Simulation summary

Calculations on Cd4SeTe3 in No. 115 with Stillinger-Weber (force field) yield a polycrystalline shear modulus in the Voigt-Reuss-Hill approximation of 21.96 GPa, a Hill-averaged Young's modulus of 56.66 GPa, an elastic stiffness coefficient c11 of 76.20 GPa, an elastic stiffness coefficient c12 of 25.15 GPa, an elastic stiffness coefficient c13 of 33.65 GPa and an elastic stiffness coefficient c33 of 68.30 GPa.